Calculated properties

At the PBEsol level, neutral Hg_Si in Hg2SiTe4 in I-42m (35-site supercell, all Δμ = 0 relative to the elemental phases) shows a defect formation enthalpy ΔHf of 1.03 eV.